Simulation summary

1. BaSrZrTaO₆ (F4̄3m, cubic): SG4 (remark: doubtful: the cell and its end members may not have kept one structure) ΔE_mix vs. Fm3̄m Ba₂ZrTaO₆ and Fm3̄m Sr₂ZrTaO₆ 2.220 meV per atom